First-principles data

At the rev-vdW-DF2 level, Al(CH3CH(CH2)CH3)2Cp adsorbed on Al-terminated Al3Ti(110) (remark: this method missed its lab check) shows a formation energy referenced to the free CpAl(CH₃CH(CH₂)CH₃)2 molecule of -0.87 eV and a formation energy relative to Al(s), CH₄(g) and H₂(g) of 10.02 eV. According to ωB97M-V//ωB97X-D3(BJ), the reaction RhH(PF₃)(g) + e⁻ → Rh(PF₃)⁻(g) + H(g) (remark: not checked against measurements) has a 0 K thermochemical limit for the reaction of 1.52 eV. At the r2SCAN level, Hf₀.₅Zr₀.₅O₂:Mg (Pca2₁, 3.12% cation-site substitution, 1.56% of O sites vacant for charge balance) ((001) film with ε_xx = ε_yy = +1% in the film plane, one quasirandom Zr₁₆Hf₁₅MgO₆₃ supercell, monodomain, index 1 for the long axis, index 3 for the polarization direction relative to fluorite) (remark: not checked against measurements) shows an effective piezoelectric coefficient d33,f of a clamped film along the film normal of -4.20 pm/V. At the ωB97M-V/SMD//B3LYP-D4 level, the second transition state in the aqueous oxidation of the Si-Si bond of Si(SiH3)(NH2)(OH)-SiH3 (a cluster model of silicon with nitrogen) by H2O2 (3 further explicit waters, etchant at 1 mol/L, multistep oxidation; at this point: Si-O forms, Si-Si breaks, O-O breaks and H transfer) shows a Wiberg bond index of the Si–Si bond to the leaving group of 0.63, a central Si atomic charge (IAO) of 1.14 e and an IAO atomic charge on the departing Si atom of 0.37 e. According to ωB97M-V//ωB97X-D3(BJ), gaseous Mo(NH2)4 (name: tetraamidomolybdenum) (remark: not checked against measurements; a ground state's spin is unsure) has an electron affinity (adiabatic) of 0.12 eV and an anion vertical detachment energy of 0.90 eV. According to r2SCAN, an In atom (neighbours O at 2.05, 2.12, 2.18 and 2.19 Å; H at 1.72 Å; nearest metal In at 3.02 Å; 1.72 Å from the defect) at an O vacancy holding one H (charge 0; as H on metal; the missing O was bonded to 3 In and 1 Ga; nearest metals Ga at 1.6 Å, In at 2.3 Å, In at 2.5 Å, In at 3.6 Å and Ga at 3.8 Å) in amorphous In-Ga-Zn-O (In:Ga:Zn = 3:1:1) (remark: a learned potential made the glass; it may ionize in a larger cell; this form is never the stable one in HSE06) has a s-like net spin within the atom's PAW radius of -0.004 electrons, a p-projected spin density integrated over the atomic PAW sphere of 0.002 electrons and a d contribution to the atomic spin moment inside the PAW sphere of 0.008 electrons. At the r2SCAN+rVV10 level, an antiparallel bilayer of ZrSe2 on GaSe midway between AbbA BaC and AbbA CbA stacking (site letters run upward, cations lowercase and anions uppercase, layers constrained to equal in-plane lattice constants) (remark: not checked against measurements) shows a stacking energy relative to AbbA BaC of 6.69 meV per unit cell, a d_int (distance between the layers' facing atomic planes) of 3.313 angstrom and a dipole potential step (upper vacuum relative to lower vacuum) of -76.9 mV. At the RPBE//rev-vdW-DF2 level, CH₃C(O)NCH* + O* -> CH₃C(O)NC* + OH* on Ru (101̄5) (remark: not checked against measurements) shows a reaction energy E_rxn, non-interacting separate adsorbates of 0.03 eV. According to r2SCAN+rVV10, wurtzite AlN with Sc on 41.7% of the cation sites, with the dopants confined to every second basal plane (stress-free, Al28Sc20N48 cell) has an ε_11^S (static, ⊥ c) of 10.07 and an ε_∥(0) for E ∥ c at fixed strain of 11.85. According to r2SCAN+rVV10//rev-vdW-DF2, *Mo(NH)Cl₃ + *H → *Mo(NH)Cl₂ + *HCl over Mo/N-terminated β-phase Mo₂N(001) (remark: the same calculation in rev-vdW-DF2 missed its lab check; the program warned about an electronic state; the saddle is mainly another motion than the bond's breaking) has a ΔE‡ from the separately adsorbed reactants of 2.93 eV. According to HSE06 on r2SCAN geometries, an O atom (bonded to 2 In and 2 Zn; 3.27 Å from the defect) at an O vacancy (charge 0; the missing O was bonded to 2 In and 2 Zn; nearest metals In at 2.0 Å, Zn at 2.0 Å, Zn at 2.1 Å, In at 2.4 Å and Zn at 3.4 Å) in a-In-Zn-O (cation ratio In:Zn = 1:2) (remark: such values missed their lab check; a learned potential made the glass; it may ionize in a larger cell; the sign means little, as η is near 1) has an electric quadrupole coupling constant C_Q of the O-17 nucleus of -1.27 MHz. According to PBEsol on rescaled r2SCAN geometries, the Al-Ru pair (Al on Cu's site and Ru on Cu's site) in Cu (copper) (space group Fm3̄m) (periodic simulation cell of 108 sites) (remark: not checked against measurements; only an order of magnitude, with no vibrational entropy) has a log10 of the equilibrium association constant K = [XY]/([X][Y]) in dilute solution at 100 °C (pair and free-solute concentrations per host atom) of 4.4 and a log10 of the equilibrium association constant K = [XY]/([X][Y]) in dilute solution at 400 °C (pair and free-solute concentrations per host atom) of 3.0. According to PBEsol ΔSCF on r2SCAN+rVV10 geometries, a surface Ti atom (bonded to 5 N, and to Cl of the adsorbate; 0.1 Å above the adsorbate-free surface's top heavy atom) beside reacted ClF3 (split into Cl (on Ti) and 3 × F (on Ti)) on bare TiN(100) surface (coverage = 0.86/nm2) (remark: its lab check passed, but had no case like this; its calibration, in a metal, may not carry over; other products may be lower) has an E_B(Ti 2p3/2) (E_F = 0, calibrated to one experimental line) of 455.32 eV. At the rev-vdW-DF2//r2SCAN+rVV10 level, MoCl5 adsorbed on a full inhibitor layer of C6H6 (bound by C6H6 → C6H5* + ½ H2; 2.6 per nm²) on bare Mo(110) (1.54 nm² cell) (remark: not checked against measurements; the adsorbed precursor is ionized, so this holds only at about one per cell) shows a molecular adsorption energy, E(surface + molecule) − E(surface) − E(molecule) of -1.45 eV. According to scalar-relativistic r2SCAN, an isolated pair of neutral Se and Ta atoms (lowest electronic state found, the interaction energy over the bare nuclei's repulsion) (remark: not checked against measurements; lacks spin-orbit coupling, which matters here) has a Coulomb screening function at an internuclear distance of 1 Å of 0.00539, a Coulomb screening function at an internuclear distance of 1.1 Å of 0.00377, a Coulomb screening function at an internuclear distance of 1.2 Å of 0.00265, a Coulomb screening function at an internuclear distance of 1.3 Å of 0.00182, a Coulomb screening function at an internuclear distance of 1.4 Å of 0.00121 and a Coulomb screening function at an internuclear distance of 1.5 Å of 0.000757. At the transition-state theory on rev-vdW-DF2//r2SCAN+rVV10 (no better than guessing on published processes) level, the initial uptake of tetrakis(dimethylamido)hafnium after the inhibitor (dimethylamino)trimethylsilane (100 Pa; a full layer wherever it stays) on bare C54-TiSi2(001) versus amorphous HfO2 with 6.7 OH per nm² (precursor at 10 Pa) (remark: this method missed its lab check on sticking probabilities; first steps on ideal surfaces, not a film's selectivity; one patch of a glass that a learned potential made; the limits are for a further step that takes 1 s or no time; the slab has a lower form; this approach missed its lab check on selectivity; uptake on HfO2 is rough; uptake on TiSi2(001) is rough) shows a lower-bound log₁₀ uptake-rate ratio, TiSi₂(001)/HfO₂, at 150 °C of -9.0, a lower-bound log₁₀ uptake-rate ratio, TiSi₂(001)/HfO₂, at 250 °C of 8.0, a log10 of the TiSi₂(001)/HfO₂ uptake rate ratio, upper limit, at 150 °C of 4.0 and a log10 of the TiSi₂(001)/HfO₂ uptake rate ratio, upper limit, at 250 °C of 18.4.